Calculated properties

compound, case, method, remark, result
wurtzite GaN with La on 8.33% of the cation sites, "(0001) film at +2% biaxial strain, one quasi-random Ga44La4N48 cell", HSE06 on r2SCAN+rVV10 geometries, this method missed its lab check, calculated band gap (counting any defect levels) 2.7 eV
"Pca2₁ HfO2 with Si on 6.25% of cation sites, the dopants filling neighbouring cation planes one after another along b", "uniform P → −P switching, O through the cation planes via Pbcm, unstressed Hf30Si2O64 cell", HSE06 on r2SCAN+rVV10 geometries, -, calculated band gap (at the transition state) 5.7 eV
boron-doped wurtzite AlN (8.33% of cation sites), "(0001) film, in-plane biaxial strain +3%, a single quasi-random Al44B4N48 configuration", HSE06 on r2SCAN+rVV10 geometries, this method missed its lab check, calculated band gap (counting any defect levels) 5.1 eV
zinc blende GaN with Ca on 4.17% of the cation sites and Si on 4.17% of the cation sites, "stress-free, one quasi-random Ga44Ca2Si2N48 cell", r2SCAN+rVV10, the same calculation in HSE06 missed its lab check, calculated band gap (counting any defect levels) 1.7 eV
"Al-substituted rutile TiO2 (24-f.u. supercell, 2 Al_Ti, 1 oxygen vacancy)", "lowest arrangement found, stress-free, space group Amm2", DD-PBE0 on r2SCAN+rVV10 geometries, not checked against measurements, calculated band gap 3.2 eV
"titanium-doped tetragonal-phase HfO2 (P42/nmc), doping level 6.25% of cation sites", "film constrained in plane to the (111) net of the polar phase, biaxially strained by -2%, own lowest-energy orientation, alloy modeled by one Hf30Ti2O64 SQS", r2SCAN+rVV10, "not checked against measurements; the tetragonal cell is distorted, and is tetragonal only on average", calculated band gap (counting any defect levels) 3.7 eV
polar orthorhombic (Pca21) HfO2 with Nd on 18.8% of the cation sites and compensating vacancies on 4.69% of the O sites, "stress-free, one quasi-random Hf26Nd6O61 cell", r²SCAN, not checked against measurements; the polar phase is strongly distorted; 4f levels left out, calculated band gap (counting any defect levels) 4.1 eV
"Al-doped m-ZrO2 (P21/c), 6.25 cat% Al, with 1.56% compensating O vacancies", "film constrained in plane to the (001) net of the polar phase, biaxially strained by +2%, own lowest-energy orientation, alloy modeled by one Zr30Al2O63 SQS", HSE06 on r2SCAN+rVV10 geometries, not checked against measurements, calculated band gap (counting any defect levels) 5.3 eV
zinc-blende-type Al0.67Sc0.33N alloyed with La at a cation fraction of 2.08%, "fully relaxed, single Al31Sc16LaN48 SQS", HSE06 on r2SCAN+rVV10 geometries, this method missed its lab check, calculated band gap (counting any defect levels) 3.6 eV
"ZrO2:(Sc,Nb) in the polar Pca2₁ phase, on 3.12% and 3.12% of cation sites respectively", "fully relaxed, single Zr30ScNbO64 SQS", DFT-LDA, not checked against measurements, calculated band gap (counting any defect levels) 3.1 eV
"Hf0.5Zr0.5O2 in the monoclinic P21/c structure, Ca content 3.12% of cation sites, oxygen-vacancy content 1.56% compensating and 1.56% uncompensated, per oxygen site", "fully relaxed, single Zr16Hf15CaO62 SQS", GGA-PBEsol, not checked against measurements, calculated band gap (counting any defect levels) 1.6 eV
"oxygen-deficient m-Hf0.5Zr0.5O2, S.G. P21/c, 1.56% of the oxygen sublattice vacant without charge compensation", "film constrained in plane to the (001) net of the polar phase, biaxially strained by -2%, own lowest-energy orientation, alloy modeled by one Hf16Zr16O63 SQS", r²SCAN, not checked against measurements, calculated band gap (counting any defect levels) 1.7 eV
"In-doped m-HfO2 (P21/c), 12.5 cat% In, with 3.12% compensating O vacancies", "fully relaxed, single Hf28In4O62 SQS", GGA-PBEsol, not checked against measurements, calculated band gap (counting any defect levels) 3.5 eV
t-ZrO2 (space group P42/nmc) with 3.12% Ge on cation sites and 3.12% uncompensated V_O per O site, "fully relaxed, single Zr31GeO62 SQS", HSE, not checked against measurements, calculated band gap (counting any defect levels) 2.1 eV
"w-AlN:La with La at 16.7% of cation sites, filling adjacent (0001) cation layers successively", "homogeneous ferroelectric switching via the layered hexagonal (h-BN-like) state, Al40La8N48 supercell, zero external stress", HSE06 on r2SCAN+rVV10 geometries, -, calculated band gap (at the transition state) 1.6 eV
polar orthorhombic (Pca21) ZrO2 with Ce on 9.38% of the cation sites, "stress-free, one quasi-random Zr29Ce3O64 cell", DFT-LDA, not checked against measurements, calculated band gap (counting any defect levels) 2.1 eV
polar Pca2₁ ZrO2 containing Fe on 6.25% of cation sites together with compensating O-site vacancies on 1.56% of O sites, "fully relaxed, single Zr30Fe2O63 SQS", HSE06 on r2SCAN+rVV10 geometries, not checked against measurements, calculated band gap (counting any defect levels) 4.0 eV
"Ba-doped m-Hf0.5Zr0.5O2 (P21/c), 3.12 cat% Ba, with 1.56% compensating O vacancies", "film constrained in plane to the (001) net of the polar phase, biaxially strained by -2%, own lowest-energy orientation, alloy modeled by one Zr16Hf15BaO63 SQS", HSE06 on r2SCAN+rVV10 geometries, not checked against measurements, calculated band gap (counting any defect levels) 5.4 eV
polar orthorhombic (Pca21) ZrO2 with Mg on 3.12% of the cation sites and compensating vacancies on 1.56% of the O sites, "(001) film at +3% biaxial strain, one quasi-random Zr31MgO63 cell, lowest unconstrained path found for polarization reversal in 32 formula units", HSE06 on r2SCAN+rVV10 geometries, -, calculated band gap (at the transition state) 5.2 eV
zinc-blende-type Al0.83Sc0.17N alloyed with In at a cation fraction of 2.08%, "fully relaxed, single Al39Sc8InN48 SQS", HSE06 on r2SCAN+rVV10 geometries, this method missed its lab check, calculated band gap (counting any defect levels) 4.3 eV
"tin-doped Hf0.5Zr0.5O2 in the polar Pca2_1 phase, Sn on 12.5% of cation sites", "cell relaxed to zero stress, single Hf14Zr14Sn4O64 SQS, all units switched together through Pbcm, oxygen penetrating the cation planes", HSE06 on r2SCAN+rVV10 geometries, -, calculated band gap (at the transition state) 5.3 eV
layered hexagonal (held flat) AlN with Zn on 12.5% of the cation sites and Ti on 12.5% of the cation sites, "stress-free, one quasi-random Al36Zn6Ti6N48 cell", r2SCAN+rVV10, the same calculation in HSE06 missed its lab check, calculated band gap (counting any defect levels) 0.7 eV
"La:Hf0.5Zr0.5O2 in the antipolar Pbca phase, 6.25 cation% La, with compensating V_O on 1.56% of O sites", "film constrained in plane to the (111) net of the polar phase, biaxially strained by +1%, own lowest-energy orientation, alloy modeled by one Hf15Zr15La2O63 SQS", HSE06 on r2SCAN+rVV10 geometries, not checked against measurements, calculated band gap (counting any defect levels) 5.2 eV
polar orthorhombic (Pca21) HfO2 with La on 6.25% of the cation sites and W on 3.12% of the cation sites, "stress-free, one quasi-random Hf29La2WO64 cell", r²SCAN, not checked against measurements, calculated band gap (counting any defect levels) 3.0 eV
polar Pca2₁ ZrO2 containing Sc on 6.25% of cation sites together with compensating O-site vacancies on 1.56% of O sites, "(111) layer under equibiaxial strain of +2%, one Zr30Sc2O63 special quasi-random cell, domain-wall-free switching through Pbcm with oxygen displaced across the cation layers", HSE06 on r2SCAN+rVV10 geometries, -, calculated band gap (at the transition state) 4.8 eV
(10-10) 180° domain wall in wurtzite SiC, "zigzag 180° wall with IDB* atomic structure, -2% biaxial strain ⊥ P_s", r2SCAN+rVV10, not checked against measurements; small changes of the gap are unreliable, "calculated band gap (of a single domain, on the supercell's k-mesh) 2.4 eV; calculated band gap (with the walls, on the supercell's k-mesh) 2.5 eV; valence band edge relative to a single domain's -0.03 eV; conduction band edge relative to a single domain's 0.07 eV"
"Hf0.5Zr0.5O2:(Y,Ta) in the polar Pca2₁ phase, on 6.25% and 6.25% of cation sites respectively", "(001) film, in-plane biaxial strain +2%, a single quasi-random Hf14Zr14Y2Ta2O64 configuration", HSE06 on r2SCAN+rVV10 geometries, not checked against measurements, calculated band gap (counting any defect levels) 5.3 eV
perovskite compound BaZrO3, "(111)-oriented film under -2% biaxial strain, space group P-1", HSE06 on r2SCAN+rVV10 geometries, not checked against measurements; its symmetry isn't settled, calculated band gap 4.7 eV
tetragonal HfO2 (P42/nmc) with cation sites 12.5% occupied by V and 3.12% vacant as charge compensation, "fully relaxed, single Hf27V4O64 SQS", HSE, "not checked against measurements; the tetragonal cell is distorted, and is tetragonal only on average", calculated band gap (counting any defect levels) 3.8 eV
5-layer stack of BN in Ab Bc Ab Ba Ac stacking, "site order: bottom to top, uppercase = anion", optB86b-vdW, not checked against measurements, calculated band gap 4.3 eV
"Ca-doped m-HfO2 (P21/c), 3.12 cat% Ca, with 1.56% compensating O vacancies", "film constrained in plane to the (111) net of the polar phase, biaxially strained by 0%, own lowest-energy orientation, alloy modeled by one Hf31CaO63 SQS", r²SCAN, not checked against measurements; the monoclinic phase is strongly distorted, calculated band gap (counting any defect levels) 4.4 eV
monoclinic (P21/c) Hf0.5Zr0.5O2 with Mg on 3.12% of the cation sites and W on 3.12% of the cation sites, "stress-free, one quasi-random Hf15Zr15MgWO64 cell", HSE, not checked against measurements, calculated band gap (counting any defect levels) 3.8 eV